Simulation summary

Q: What does r2SCAN give for Ag6AuZn5 in Immm?
A: The E_form is -0.05 eV atom⁻¹.